DFT results

## YNi4As2 [P42/mnm], (001) surface, 7.5 Å film
LDA results
work function φ: 4.57 eV

## Ti2TaMo6(010) surface [No. 12], 6.6 Å thick layer
optB88-vdW results
work function φ: 4.44 eV

## Ti5Si(100) surface [No. 65], 9.8 Å thick layer
PBEsol results
work function φ: 4.07 eV

## ScSbTe [Pnma], (010) surface, 8.1 Å film
optB88-vdW results
work function φ: 4.60 eV

## Ti5WGe2Si2 [Cmmm], (100) surface, 7.1 Å film
PBEsol results
work function φ: 3.94 eV

## NiAu2Sb6(11-20) surface [No. 162], 10.2 Å thick layer
PBEsol results
work function φ: 4.61 eV

## La2IrPd(010) surface [No. 11], 8.7 Å thick layer
N12 results
work function φ: 2.66 eV

## CaMg5Ag2(010) surface [No. 71], 13.0 Å thick layer
HSE06 results
work function φ: 3.36 eV